Simulation summary

TaV$_{2}$Se$_{2}$S$_{4}$ (P3m1) was studied in r²SCAN+rVV10, where its site moments (Ta) equals 0.35 μB.
C$_{17}$H$_{18}$O$_{3}$S (P-1) was studied in r²SCAN, where its r2SCAN gap without the coupling equals 3.67 eV.